Simulation summary

crystal & symmetry & system & theory & remark & result & observed \\
\hline
SnPtS3Se & - & sheet & HSE03 & doubtful & E_vac − E_CBM 4.85 eV & - \\
Cr3AlN & Pm-3m & - & DFT-r2SCAN & - & ΔEf -0.16 eV per atom & - \\
SbB3N4 & Pmm2 & - & GFN1-xTB (tight binding) & - & DOS within ~0.2 eV of EF 0.318 states/eV per atom & - \\
copper monoselenide (CuSe) & P4/nmm & - & PBE+D3 & - & calculated band-gap energy 0.00 eV & - \\
ordered CaTi0.5Zr0.5O3 & P4/mmm & - & DFT-r2SCAN & - & volume 12.7 Å³ per atom & - \\
MgGaAlSe4 & I-4 & pressure: 4 GPa & PET-MAD-S 1.6+D3(BJ) (machine-learned potential) & - & volume 23.0 Å³ per atom & - \\
Cu2GaScO4 & P-3m1 & - & vdW-DF-cx & - & lowest zone-center optical phonon frequency (negative if imaginary) 41.82 cm^-1 & - \\
alpha-quartz germanium oxide & P3_221 & - & r2SCAN+D3(BJ) & - & calculated band-gap energy 3.85 eV & band gap 6.6 eV (hexagonal, quartz type) \\